Calculated properties

Boltzmann equation in the hybrid HSE06 run on Cu2NiSiO5 in C2/m, no. 12, temperature: 300 (remark: without scattering by spins) finished: mean phonon thermal conductivity at 300 K from Boltzmann transport with the HSE06 hybrid functional = 4.87 W/(m·K), lattice thermal conductivity along the least conductive direction at 300 K (BTE, HSE06) = 3.19 W/(m·K), lattice thermal conductivity anisotropy ratio κ_max/κ_min at 300 K (BTE, HSE06) = 2.26